Simulation summary

Within PET-OMAD-S+D3(BJ) (machine-learned potential), GaAlN2 (Cm) (Cm order with 56% unlike pairs) is found to have an atomic volume of 11 Å³ per atom. Within PBE, Pt2IrNiSi4 (Pm) (-1.5% uniaxial strain along [001]) is found to have an atomic volume of 14 Å³ per atom.